Calculated properties

a-SiO2 surface at a coverage of 4.1 OH/nm², band of the Mo-Cl stretch of Cl bonded to Mo (mixed with the skeletal bend at Si bonded to four O; skeletal bend at Mo bonded to four Cl and two O; 2 modes per cell) at the reacting site before the step O-H* + O-MoCl4* → (O)2MoCl3* + HCl (earlier: MoCl5 binds at O-H and loses Cl as HCl), 1.5 nm² surface cell | r2SCAN+rVV10 (remark: one small patch, and a learned potential made the glass) | mean bond distance of the stretching bonds 2.239 angstrom | Cartesian spring constant between the bonded atoms along the internuclear axis 14.6 eV/Å²
OH/H-terminated Si(100)-(2×1) (one of each per dimer, all OH on the same side of the dimer row), band of the Si-H stretch of SiH bonded to three Si (2 modes per cell) at the reacting site before the step O-H* + MoO2Cl2 → O-MoO2Cl* + HCl, 1.2 nm² surface cell | DFT-PBEsol | mean bond distance of the stretching bonds 1.507 angstrom
NH2/NH-terminated β-Si3N4(0001) (6.0 NH2 nm⁻², 6.0 NH nm⁻²), band of the C-H stretch of CH3 bonded to N (the highest in wavenumber of 3 such; one mode per cell) at the reacting site after the step N-H* + HfCp(NMe2)3 → N-Hf(C5H5)(NMe2)2* + HNMe2, 1.5 nm² surface cell | r2SCAN+rVV10 (remark: the product may have lower forms) | mean bond distance of the stretching bonds 1.087 angstrom | Cartesian spring constant between the bonded atoms along the internuclear axis 31.2 eV/Å²